DFT results

PET-OMat-S (machine-learned potential) predicts that SrCsH3 (space group Pm-3m, #221) has a lowest optical phonon at the zone centre (negative if imaginary) of 57.00 cm⁻¹. PET-OMAD-S (machine-learned potential) gives Ba3In2Ge4 (space group C2/m) a lowest optical phonon at the zone centre (negative if imaginary) of 50.43 cm⁻¹. MACE-MPA-0 (machine-learned potential) predicts that BiHfLaO6 (space group P312, #149) has a lowest optical phonon at the zone centre (negative if imaginary) of 76.46 cm⁻¹. DFT-HSE06 gives Al4Ni3Ru (space group P4/mmm, #123) a lowest optical phonon at the zone centre (negative if imaginary) of 159.0 cm⁻¹.